DFT results

We ran r2SCAN meta-GGA on Tl2BaTiF8 (P2/m) and found that its effective electron mass in the b direction is 12 mₑ and its electron effective mass m_e* at 4° to [10−1] is 13 mₑ. We ran r2SCAN shifted to the HSE06 gap on NaBa3RuO6 (R-3c) and found that its refractive index in the long-wavelength limit is 2.12, its optical dielectric constant is 4.51, its RI at 589 nm is 2.23, its birefringence Δn at long wavelengths is 0.004, its refractive-index anisotropy at 589 nm is 0.012 and its V-number is 10.